Relaxed structures from a DFT study of the reaction I* + H* → HI(g) (recombinative desorption) at the two atoms of one dimer (Ge-I and Sn-H) on otherwise H-covered Ge(001)-2×1

They can include metastable forms and reference structures, such as a clean host or a free molecule. Learned potentials proposed many of the starting structures, and made any amorphous part.

A slab (Ge111H47ISn), relaxed in r2SCAN+rVV10 with the first 64 atoms held:
160
Lattice="16.001 0 0 0 16.001 0 0 0 25" pbc="T T F"
H 2 0.829 6
H 6 0.829 6
H 10.001 0.829 6
H 14.001 0.829 6
H 2 3.171 6
H 6 3.171 6
H 10.001 3.171 6
H 14.001 3.171 6
H 2 4.829 6
H 6 4.829 6
H 10.001 4.829 6
H 14.001 4.829 6
H 2 7.171 6
H 6 7.171 6
H 10.001 7.171 6
H 14.001 7.171 6
H 2 8.83 6
H 6 8.83 6
H 10.001 8.83 6
H 14.001 8.83 6
H 2 11.172 6
H 6 11.172 6
H 10.001 11.172 6
H 14.001 11.172 6
H 2 12.83 6
H 6 12.83 6
H 10.001 12.83 6
H 14.001 12.83 6
H 2 15.172 6
H 6 15.172 6
H 10.001 15.172 6
H 14.001 15.172 6
Ge 2 2 7
Ge 6 2 7
Ge 10.001 2 7
Ge 14.001 2 7
Ge 2 6 7
Ge 6 6 7
Ge 10.001 6 7
Ge 14.001 6 7
Ge 2 10.001 7
Ge 6 10.001 7
Ge 10.001 10.001 7
Ge 14.001 10.001 7
Ge 2 14.001 7
Ge 6 14.001 7
Ge 10.001 14.001 7
Ge 14.001 14.001 7
Ge 0 2 8.414
Ge 4 2 8.414
Ge 8.001 2 8.414
Ge 12.001 2 8.414
Ge 0 6 8.414
Ge 4 6 8.414
Ge 8.001 6 8.414
Ge 12.001 6 8.414
Ge 0 10.001 8.414
Ge 4 10.001 8.414
Ge 8.001 10.001 8.414
Ge 12.001 10.001 8.414
Ge 0 14.001 8.414
Ge 4 14.001 8.414
Ge 8.001 14.001 8.414
Ge 12.001 14.001 8.414
Ge 4.03 0 9.822
Ge 7.965 0 9.819
Ge 12.032 0 9.822
Ge 15.97 0 9.821
Ge 4.028 3.998 9.819
Ge 7.97 4.002 9.824
Ge 12.029 4.001 9.824
Ge 15.973 3.999 9.819
Ge 4.032 8 9.822
Ge 7.974 8.001 9.829
Ge 12.035 8 9.825
Ge 15.969 8.001 9.826
Ge 4.028 12.002 9.819
Ge 7.97 12 9.824
Ge 12.029 12 9.824
Ge 15.973 12.003 9.819
Ge 1.999 0 11.149
Ge 9.996 0 11.141
Ge 2 4 11.15
Ge 2 12.001 11.15
Ge 9.999 4.007 11.158
Ge 2.001 8.001 11.151
Ge 10.009 8.001 11.16
Ge 10 11.994 11.158
Ge 5.998 0 11.319
Ge 14.002 0 11.318
Ge 5.994 3.994 11.312
Ge 14.005 3.993 11.311
Ge 6 8.001 11.321
Ge 13.999 8 11.329
Ge 5.994 12.007 11.312
Ge 14.006 12.008 11.311
Ge 1.999 2 12.512
Ge 9.996 1.997 12.508
Ge 2.004 6 12.514
Ge 10.013 6.008 12.536
Ge 2.005 10.001 12.514
Ge 10.013 9.993 12.537
Ge 1.999 14.001 12.512
Ge 9.995 14.004 12.508
Ge 5.996 1.999 12.78
Ge 14.001 1.997 12.781
Ge 5.985 5.991 12.772
Ge 14.015 5.984 12.776
Ge 5.985 10.01 12.772
Ge 14.015 10.017 12.776
Ge 5.996 14.002 12.781
Ge 14.001 14.003 12.781
Ge 0.118 2 14.073
Ge 3.88 2 14.072
Ge 8.114 1.998 14.068
Ge 11.879 1.978 14.063
Ge 11.916 5.928 14.081
Ge 0.123 5.997 14.071
Ge 3.881 6 14.079
Ge 8.095 5.974 14.061
Ge 0.124 10.004 14.071
Ge 3.881 10 14.079
Ge 8.095 10.028 14.061
Ge 11.916 10.073 14.081
Ge 0.117 14.001 14.073
Ge 3.88 14 14.072
Ge 8.114 14.004 14.068
Ge 11.879 14.023 14.063
Ge 0.752 0 15.333
Ge 3.247 0 15.333
Ge 8.747 0 15.332
Ge 11.241 0 15.333
Ge 0.755 3.999 15.335
Ge 3.25 3.999 15.337
Ge 8.748 3.991 15.34
Ge 11.244 3.952 15.335
Ge 0.753 8 15.329
Ge 3.249 8 15.342
Ge 8.625 8.001 15.327
Ge 0.755 12.002 15.335
Ge 3.25 12.002 15.337
Ge 8.748 12.011 15.34
Ge 11.244 12.049 15.335
Sn 11.298 8.001 15.547
H 0.216 -0.001 16.775
H 3.784 0.001 16.775
H 8.209 0 16.773
H 11.784 0 16.771
H 0.215 4 16.775
H 3.787 3.998 16.778
H 8.208 3.994 16.778
H 11.783 3.962 16.775
H 0.209 8 16.768
H 3.774 8.001 16.785
H 0.215 12 16.775
H 3.787 12.004 16.778
H 8.207 12.007 16.778
H 11.782 12.041 16.775
H 11.846 8 17.176
I 7.394 8.001 17.575
